Calculated properties

According to HSE06 ΔSCF on r²SCAN+rVV10 geometries, an O atom (bonded to O and In of the surface) of adsorbed atomic O on clean bixbyite In2O3(111) surface (adsorbed at an areal density of 0.56/nm²) (remark: not checked against measurements; a bond of the surface opens) has an O 1s XPS peak shift in binding energy, referenced to O with 2 bonded H neighbours in H2O vapour of -4.22 eV.
According to PBEsol ΔSCF on r²SCAN+rVV10 geometries, an O atom (in C4H10AlO; bonded to C and Al, and to Ga of the surface; accepting an H bond from O) of the adsorbed product of the step O-H* + AlMe2(OiPr) → O-AlMe(OiPr)* + CH4 on hydroxylated (010) surface of β-Ga2O3 with OH densities of 5.8 nm⁻² (terminal) and 5.8 nm⁻² (bridging) (adsorbed at an areal density of 0.73/nm²) (remark: not checked against measurements; the product may have lower forms) has a ΔBE(O 1s) vs. O bonded to C and Al in AlMe2(OiPr)(g) of -0.30 eV.
At the HSE06 ΔSCF on r²SCAN geometries level, an O atom (neighbours Ga at 1.82 Å (which has 4 O), Ga at 1.93 Å (5 O), In at 2.09 Å (6 O); 2.7 Å from the defect) at an O vacancy holding one H (charge -1; as H on metal; the missing O was bonded to 1 In and 2 Ga; nearest metals Ga at 1.7 Å, Ga at 1.9 Å, In at 1.9 Å, In at 3.2 Å and In at 3.3 Å) in non-crystalline In-Ga oxide of metal composition In:Ga = 2:1 (remark: not checked against measurements; a learned potential made the glass; it may ionize in a larger cell; metals trap two of the electrons, and in HSE06 such forms are almost never as stable as charge +1; without the cell's charged background, about 0.2 eV higher per unit of positive charge) shows an oxygen 1s core-level binding energy minus its mean value in the film without defects of -0.03 eV.
According to LAK ΔSCF on r²SCAN geometries, an O atom (neighbours Zn at 1.92 Å (which has 4 O), Zn at 2.01 Å (4 O), Zn at 2.07 Å (4 O), Zn at 2.12 Å (5 O)) in amorphous In-Zn oxide (In:Zn = 1:5) (defect-free, quenched sample 6) (remark: not checked against measurements; a learned potential made the glass) has an oxygen 1s core-level binding energy minus its mean value in the film without defects of -0.07 eV.
According to HSE06 ΔSCF on r²SCAN geometries, a hydroxyl's O at interstitial H (charge +1) in non-crystalline In-Zn oxide of metal composition In:Zn = 2:1 (remark: a learned potential made the glass; without the cell's charged background, about 0.2 eV higher per unit of positive charge; some sites aren't minima in HSE06; some sites include a lasting rearrangement of the glass) has a ΔEB(O 1s) relative to the O average in the defect-free film (mean of 32 sites) of 1.53 eV, an O 1s core-level binding energy shift relative to the O average in the defect-free film (minimum over 32 sites) of 0.89 eV, an O 1s BE shift vs. the defect-free film's O mean (highest of 32 sites) of 2.30 eV, an O 1s BE shift vs. the defect-free film's O mean (average of the 5 sites with 2 In as bonded neighbors) of 1.08 eV, an O 1s core-level binding energy shift relative to the O average in the defect-free film, averaged over the 10 sites bonded to 2 In and 1 Zn of 1.67 eV and an O 1s BE shift vs. the defect-free film's O mean (average of the 10 sites with 3 In as bonded neighbors) of 1.60 eV.
At the r²SCAN ΔSCF on HSE06 geometries level, an O atom (bonded to 1 Si at 1.63 Å and 2 Zr at 2.12 to 2.19 Å; 5.0 Å from the defect's centre; 0.1 Å into the amorphous ZrO2 from the interface) at an O vacancy (charge 0; 2.8 Å into the amorphous ZrO2 from the interface) in a stack of amorphous ZrO2 on amorphous SiO2 (remark: atoms' shifts narrowly missed their lab check; one small model of the interface; includes a wider rearrangement of the stack; atoms move off their sites) shows an O 1s core-electron binding energy shift (ΔCEBE), zeroed at the interior average of the amorphous ZrO2 film without the defect of 0.77 eV.
According to HSE06 ΔSCF, an O atom (bonded to 1 Si at 1.60 Å and 1 Al at 1.76 Å with an angle of 131°; 5.1 Å from the defect's centre; 0.5 Å into the amorphous Al2O3 from the interface) at an O vacancy (charge 0; 2.6 Å into the amorphous Al2O3 from the interface) in a stack of amorphous Al2O3 on amorphous SiO2 (remark: atoms' shifts narrowly missed their lab check; one small model of the interface) has an O 1s core-electron binding energy shift (ΔCEBE), zeroed at the interior average of the amorphous Al2O3 film without the defect of -0.53 eV.
According to HSE06 ΔSCF, an O atom (bonded to 2 Si at 1.71 to 1.72 Å and 1 Hf at 2.32 Å; 6.2 Å from the defect's centre; 1.4 Å into the amorphous SiO2 from the interface) at interstitial H (charge +1; 1.3 Å into the amorphous HfO2 from the interface) in a stack of non-crystalline HfO2 layer over a non-crystalline SiO2 underlayer (remark: atoms' shifts narrowly missed their lab check; one small model of the interface; includes a wider rearrangement of the stack; includes this model's interface dipole) has an O 1s core-electron binding energy shift (ΔCEBE), zeroed at the interior average of the amorphous HfO2 film without the defect of 2.46 eV.
At the r²SCAN ΔSCF on r²SCAN+rVV10 geometries level, an O atom (in C6H14O3V; bonded to C and V, and to Hf of the surface; one of 2 alike) of the adsorbed product of the step O-H* + VO(OiPr)3 → O-VO(OiPr)2* + iPrOH on hydroxylated (-111) surface of monoclinic HfO2 with 2.3 terminal and 2.3 bridging OH groups per nm² (adsorbed at an areal density of 0.76/nm²) (remark: not checked against measurements; the product may have lower forms) shows a core-level O 1s binding-energy shift (relative to O bonded to C and V in gaseous VO(OiPr)3) of -0.13 eV, an initial-state part of the O 1s shift (relative to O bonded to C and V in gaseous VO(OiPr)3) of 0.92 eV and a final-state (screening) part of the O 1s shift (relative to O bonded to C and V in gaseous VO(OiPr)3) of -1.05 eV.
According to PBEsol ΔSCF on HSE06 geometries, an O atom (bonded to 3 Al at 1.78 to 1.81 Å; 2.6 Å from the defect's centre; 5.3 Å into the amorphous Al2O3 from the other interface) at an O vacancy with added N (charge -1; 5.4 Å into the amorphous Al2O3 from the interface) in a stack of amorphous Al2O3 on amorphous InGa3Zn2O8 (remark: atoms' shifts narrowly missed their lab check; one small model of the interface; includes a wider rearrangement of the stack) has an O 1s core-electron binding energy shift (ΔCEBE), zeroed at the interior average of the amorphous Al2O3 film without the defect of -0.37 eV, an O 1s initial-state shift with respect to the average binding energy in the interior of the amorphous Al2O3 without the defect of -0.40 eV and an O 1s final-state shift, referenced to the mean peak position in the interior of the pristine amorphous Al2O3 of 0.03 eV.
According to PBEsol ΔSCF on r²SCAN+rVV10 geometries, an O atom (in HO2; bonded to O, and to Si of the surface) of reacted O2 (turned into HO2 (with H from the slab, on Si)) on α-cristobalite SiO2(101) with 4.9 Si-H per nm² (coverage 0.61 per nm²) (remark: not checked against measurements; other products may be lower; less sure, as electrons probably drifted into a level that the hole pulls down) has an O 1s XPS peak shift in binding energy, referenced to O with 2 bonded H neighbours in H2O vapour of -0.89 eV.
At the r²SCAN ΔSCF on HSE06 geometries level, an O atom (bonded to 1 H at 1.02 Å, 1 Si at 1.67 Å and 1 In at 2.20 Å; bonded to the added H; 1.7 Å into the amorphous SiO2 from the interface) at an O vacancy with added H (charge +1; 1.3 Å into the amorphous SiO2 from the interface) in a stack of non-crystalline SiO2 layer over a non-crystalline InGaZnO4 underlayer (remark: atoms' shifts narrowly missed their lab check; one small model of the interface; includes a wider rearrangement of the stack; atoms move off their sites; the passivant doesn't stay bonded at the defect; a lower structure may be missing) shows a ΔBE (O 1s, same atom, with defect minus without) of 1.39 eV.
According to HSE06 ΔSCF on r²SCAN geometries, an O_N-Li_Al pair in 2H-aluminum nitride (charge -1, atom: O with 3 Al at 1.85 to 1.86 Å and 1 Li at 2.18 Å, part of the defect) (remark: such values missed their lab check) has an O 1s core-level binding energy shift relative to substitutional O on the N site in charge state +1 of -1.75 eV.
According to r²SCAN ΔSCF, C on O's site next to La on Zr's site in monoclinic ZrO2 (P21/c) (charge +3, on the O site with 3 Zr at 2.05 to 2.16 Å, atom: O with 1 C at 1.32 Å, 2 Zr at 2.30 to 2.32 Å and 1 La at 2.46 Å, 1.3 Å from the defect) (remark: such values missed their lab check) has an O 1s binding energy shift with respect to the corresponding site in the pristine bulk of 3.41 eV, an O 1s core-level binding energy shift relative to the average over O sites in the perfect crystal of 3.18 eV, an initial-state contribution to the O 1s core-level shift relative to the same site in the perfect crystal of 2.88 eV and a final-state relaxation contribution to the O 1s BE shift from the perfect-lattice value at the same site of 0.53 eV.
At the PBEsol ΔSCF on r²SCAN geometries level, an Al_Y-Al_Y pair in bixbyite yttria (charge 0, on the Y site with 6 O at 2.25 to 2.33 Å and the Y site with 6 O at 2.28 Å, atom: O with 1 Al at 1.86 Å and 2 Y at 2.21 to 2.26 Å, 1.9 Å from the defect) (remark: such values missed their lab check) shows an O 1s core-level shift (CLS) referenced to the ideal bulk crystal of -0.44 eV.
At the r²SCAN ΔSCF on HSE06 geometries level, an O atom (bonded to 2 Si at 1.63 to 1.64 Å with an angle of 151°; 2.0 Å from the defect's centre; 0.1 Å into the Si from the Si/SiO2 interface at the channel's lower face) at a Si dangling bond (backed by two Si and one O) with added F (charge 0; at the Si/SiO2 interface at the channel's lower face) in a stack of HfO2-on-SiO2 bilayer on Si(001), structural model 2 (remark: atoms' shifts narrowly missed their lab check; one small model of the interface) shows a ΔBE (O 1s, same atom, with defect minus without) of 0.16 eV.
At the r²SCAN ΔSCF level, an O atom (neighbours Zn at 1.86 Å (which has 4 O), Zn at 1.88 Å (4 O), Zn at 1.91 Å (4 O)) in non-crystalline Ga-Zn oxide of metal composition Ga:Zn = 1:2 (pristine, quenched model 6) (remark: not checked against measurements; a learned potential made the glass) shows an oxygen 1s core-level binding energy minus its mean value in the film without defects of -0.77 eV.